Task: estimate the TASK result for PtPd8 (I4/mmm).
Answer: density of states within about 0.4 eV of the Fermi level 1.655 states/eV per atom

Task: estimate the r2SCAN+SOC result for the (100) facet of SrAg4 (I4/mmm) (slab thickness = 6.4 Å).
Answer: work function 3.5 eV

Q: What does r2SCAN+rVV10 give for LaNi2Ga5 (Immm)?
A: The energy of formation is -0.6 eV per atom.

Task: estimate the r2SCAN+D3(BJ) result for InSb5Te9 (P1).
Answer: lattice constant a 4.278 Å, lattice constant b 10.60 Å and lattice constant c 11.28 Å

Task: estimate the r²SCAN result for Li2Mg3CdSc2Te8 (C2).
Answer: mean electron mass 0.65 electron masses

Q: What does HSE give for B on the Be site in Li2BeSiTe4 (I-4) (1/4 substitution) (remark: doubtful: it includes the strain energy of another functional's geometry)?
A: The substitution energy is 3.3 eV.

Task: estimate the LAK result for neutral Zn on the Ir site in YIrZn4 (F-43m) (24-site supercell, all Δμ = 0 relative to the elemental phases) (remark: doubtful: it includes the strain energy of another functional's geometry).
Answer: defect formation energy 3.2 eV

Task: estimate the LAK result for InBiTe (Pnma) (remark: doubtful: it includes the strain energy of another functional's geometry).
Answer: energy of formation -0.3 eV per atom

Q: What does PBEsol+DMFT give for Mn on a lattice site (12-fold site) in wolfram (W) (Pm-3n) (1/32 substitution)?
A: The largest lasting moment of a d shell in the paramagnet is 0.879 μB and the largest instantaneous moment of a d shell is 2.217 μB.

Task: estimate the GGA-PBEsol result for Ge2BiSbSe5 (Cm).
Answer: volume 26 Å³ per atom

Q: What does PET-MAD-S 1.6 (machine-learned potential) give for a neutral vacancy on the Zn sublattice in Cd3Zn2S3Te2 (I-4m2) (30-site supercell, all Δμ = 0 relative to the elemental phases)?
A: The defect formation energy is 2.6 eV.

Task: estimate the r2SCAN+D3(BJ)-ATM result for P on the Te site in WMo3Se6Te2 (P-6m2) (1/6 substitution) (remark: doubtful: the moment doesn't fit the electron count, so bands are partly filled on this k-mesh).
Answer: net spin moment of the cell 0.866 μB and largest spin moment on one atom 0.132 μB

Task: estimate the HSE06+D3(BJ) result for a neutral Te vacancy (site 2 of 5) in La2Te5 (Cmcm) (28-atom cell).
Answer: density of states within about 0.4 eV of the Fermi level 0.249 states/eV per atom

Q: What does HSE give for Cu on the Pb site in Pb2Bi2Se5 (P-3m1) (1/8 substitution) (remark: doubtful: the k-mesh, or the interpolation on it, may be too coarse)?
A: The calculated widest gap near the Fermi level is 0.948 eV.

Q: What does r2SCAN+D3(BJ)-ATM give for Mo3W5N8 (C2/m)?
A: The calculated band gap is 0.0 eV.

Q: What does GGA-PBEsol give for Ca4GeTe2S3 (C2) (remark: doubtful)?
A: The mean electron mass is 0.46 electron masses.

Q: What does r2SCAN+D4 give for the (100) facet of BaSr2O3 (Immm) (slab thickness = 7.4 Å)?
A: The electron affinity is 0.9 eV.

Task: estimate the rVV10 result for I on the Se site (site 5 of 6) in TaW3S2Se6 (Pm) (1/12 substitution).
Answer: density of states within about 0.4 eV of the Fermi level 0.350 states/eV per atom

Task: estimate the PET-MAD-S 1.6 (machine-learned potential) result for the (11-20) facet of ZrAgAl (P63/mmc) (slab thickness = 4.5 Å).
Answer: surface energy 1.5 J/m²

Task: estimate the r2SCAN+rVV10 result for V substituting for Ni in LaNiO3 (R-3c) (12.5% V).
Answer: spin polarisation near the Fermi level 91.03 %, net spin moment of the cell 9 μB and largest spin moment on one atom 1.391 μB

Task: estimate the optB86b-vdW result for Bi on the Te site in SnTeS4 (Pmn21) (1/4 substitution) (remark: doubtful).
Answer: net spin moment of the cell 0.480 μB and largest spin moment on one atom 0.047 μB

Task: estimate the MS1 result for a neutral vacancy on the Mg sublattice (next to 4 Te) in Mg4STe3 (Pmm2) (supercell of 32 atoms).
Answer: calculated widest gap near the Fermi level 1.915 eV and calculated gap between filled and empty levels 0.026 eV

Task: estimate the r²SCAN result for the (0001) facet of Ca3InN3 (P63/m) (slab thickness = 7.5 Å).
Answer: calculated smallest direct gap 1.362 eV

Q: What does optB88-vdW give for I on the S site in beta-CuCNS (R3m) (1/8 substitution)?
A: The net spin moment of the cell is 1 μB and the largest spin moment on one atom is 0.542 μB.

Task: estimate the HSE result for the (110) surface of Sc4Te4Se (C2/m) (15.1 Å film).
Answer: work function 3.6 eV

Task: estimate the PBEsol+DMFT result for Pd2Ni3GeSi3 (Amm2).
Answer: largest lasting moment of a d shell in the paramagnet 0.043 μB, largest instantaneous moment of a d shell 0.965 μB and mass enhancement of the quasiparticles 1.113

Task: estimate the vdW-DF-C09 result for neutral Pd on the Al site in Y3PdNiCuAl3 (P3) (27-site supercell, all Δμ = 0 relative to the elemental phases) (remark: doubtful: it includes the strain energy of another functional's geometry).
Answer: defect formation energy -0.1 eV

Task: estimate the HSE result for the (10-11) facet of FeRh4Si2 (R-3m) (slab thickness = 6.9 Å).
Answer: net moment 0.7 μB per atom

Q: What does r2SCAN+rVV10 give for the (100) facet of YZnNiGe2 (I-4m2) (slab thickness = 6.0 Å) (remark: doubtful)?
A: The density of states within about 0.2 eV of the Fermi level is 0.514 states/eV per atom.

Task: estimate the GGA-PBEsol result for a (11-20)-oriented film of KZnP (film thickness ~10 Å, plane indexed on the ordered lattice, Na replacing the outermost K atoms).
Answer: electron affinity 2.6 eV

Q: What does HSE give for the (001) surface of ullmannite-type IrSbSe (P213) (9.3 Å film)?
A: The calculated smallest direct gap is 0.927 eV.

Q: What does r2SCAN+D3(BJ) give for Ta2W2S7Te (P1)?
A: The density of states within about 0.4 eV of the Fermi level is 0.428 states/eV per atom.